First-principles data

When the rhombohedral As2Cd2Se2Sr3(10-17) surface (space group R-3m, rhombohedral) is calculated with r²SCAN+rVV10, the IP is 4.0 eV.
We ran r²SCAN+rVV10 on trigonal MgSrTe2 (space group P-3m1, trigonal) and found that its net spin moment is 0.0 μB/atom.
We ran r2SCAN meta-GGA on rhombohedral CeN2Sm (space group R-3m, rhombohedral) (remark: 4f moments left out; the magnetic order is undecided) and found that its largest site-resolved magnetic moment is 0.56 Bohr magnetons, its saturation magnetization is 0.12 T, its magnitude of the spin polarisation P at the Fermi energy is 66 % and its energetic preference for ferromagnetism over the lowest-lying alternative ordering is 0.0 meV per magnetic atom.
When the cubic AlMgPt2(110) surface (space group Fm-3m, cubic) (slab: large) is calculated with r2SCAN meta-GGA, the adsorption energy of CO calculated with the r²SCAN functional is -1.04 eV.
We ran HSE06 with spin-orbit coupling on monoclinic HgInK3S3Te (space group P21/c, monoclinic) and found that its Rashba-like share of the spin pattern at the bottom of the conduction band (HSE06 hybrid functional) is 0.00 %, its ΔE_valley (VBM, HSE06) is 0.000 meV and its HSE06 lowest direct band gap minus fundamental band gap, both including spin–orbit coupling is 0.00 eV.
When the hexagonal PdSn(20-21) surface (space group P63/mmc, hexagonal) is calculated with r2SCAN meta-GGA, the E_vac − EF is 4.4 eV.
When the cubic Cs3F6Y(111) surface (space group Ia-3, cubic) is calculated with r²SCAN+rVV10, the IP is 7.0 eV.
We ran r2SCAN meta-GGA on SnSiO4 (space group I41md) and found that its V/N is 10 Å3/atom.